MgCdZn2Se2S2 (Cm) | DFT-PBEsol | ρ 4.427 g/cm3 | mean NN distance 2.407 angstrom | a 14.93 angstrom | b 4.004 angstrom | c-axis lattice parameter 6.931 angstrom | angle between the a and c axes of the conventional cell 117.6 deg
Y2Mo2O7 (Fd-3m), -0.8% uniaxial strain along [001] | DFT-r2SCAN | ρ 5.918 g/cm3 | mean NN distance 2.077 angstrom | shortest Y nearest-neighbour distance 2.222 angstrom | d_max from Y to its first coordination shell 2.468 angstrom | ⟨ε⊥⟩ 0.235 %
vanadium chromium oxide VCrO2 (R-3m) | DFT-PBEsol (remark: not the ground state) | ρ 5.548 g/cm3 | mean NN distance 1.918 angstrom | a 2.748 angstrom | c-axis lattice parameter 18.52 angstrom | average of the 2 shortest interatomic distances from the Cr site 1.896 angstrom
cesium tin oxide Cs2SnO2 (P-1) | DFT-r2SCAN | ρ 4.875 g/cm3 | mean NN distance 2.417 angstrom | a 7.737 angstrom | b 8.100 angstrom | c-axis lattice parameter 10.86 angstrom | average of the 3 shortest interatomic distances from the Sn site 2.081 angstrom